Calculated properties

| Compound | Space group | Functional | Remark | Energy of mixing from In3Ga2P2As3 and In3Al2P2As3 in the R3m structure [meV/atom] |
|---|---|---|---|---|
| In6AlGa3P4As6 | Pm | SCAN | doubtful: it includes the strain energy of another functional's geometry | -2.865 |
| In3AlGaP2As3 | Pm | PBE0 | doubtful: it includes the strain energy of another functional's geometry | 0.333 |